Simulation summary

Ba2Zn2O2SeTe (P3m1) was studied in r2SCAN, where its electron band mass equals 0.24 m_e.
A neutral Rh-on-Ge antisite in YRhAl4Ge2 (R-3m) (32-atom cell, from the pure elements) was studied in r2SCAN, where its E_f equals 0.34 eV.
Within r2SCAN, a neutral Au vacancy in Y2Au2In (P4/mbm) (30-atom cell) is found to have an avg. 1NN radial relaxation around the defect (+ outward, − inward) of -0.054 angstrom and a maximum change in position of a host atom of 0.121 angstrom.
Within HISS, MoCu5 (R32) is found to have a N(E) within ~0.4 eV of E_F of 0.327 states/eV per atom, a spin polarization near the Fermi level of -1.98 % and a maximum local spin moment of 2.521 μ_B.
Within v2-sregTM, tetragonal HfTe4 (#124) is found to have a N(E) within ~0.2 eV of E_F of 0.203 states/eV per atom.
The Mg_In defect in cubic PdCu4In (#216) (substituted fraction x = 1/4) was studied in AM05, where its N(E) within ~0.4 eV of E_F equals 0.366 states/eV per atom.
orthorhombic RhCuAl2 (#67) was studied in LDA, where its N(E) within ~0.4 eV of E_F equals 0.116 states/eV per atom.
Within r2SCAN, the V_O^0 defect in rhombohedral KLi6IrO6 (#166) (28 atoms per supercell, pure elements as reference) is found to have an E_f of 4.11 eV.